Cu4SSe3Sn2Te4Zn2 (Cm) / r²SCAN / mixing energy relative to Cu2ZnSnSe2Te2 and Cu2ZnSnS2Te2 in the Fmm2 structure: 0.153 meV per atom
Cu2SSeSnTe2Zn (Cm) / MS-PBEl (remark: doubtful: it includes the strain energy of another functional's geometry) / mixing energy relative to Cu2ZnSnSe2Te2 and Cu2ZnSnS2Te2 in the Fmm2 structure: -1.711 meV per atom